First-principles data

Task: estimate the PBE+D3(BJ) result for CuSn2ZnO4 in P4mm.
Answer: lattice constant a 3.846 Å, lattice constant c 7.825 Å, density 6.174 g/cm³ and mean distance to the nearest neighbour 2.054 Å

Q: What does LDA give for a sheet of In4Te2SeS (-0.75% uniaxial strain along a shortest lattice vector) (remark: doubtful)?
A: The ionization potential is 5.46 eV.

Task: estimate the GGA-PBE result for TaCrN2 in P3m1 (on the lattice of TaNbN2).
Answer: mean distance to the nearest neighbour 2.036 Å and mean distance from the Cr site to its 4 nearest neighbours 2.000 Å

Q: What does GGA-PBEsol give for Cu$_4$O$_2$SeS in P2 ((001) biaxial strain, ε = -0.75%) (remark: doubtful)?
A: The mean in-plane stress, positive in tension is -0.746 GPa.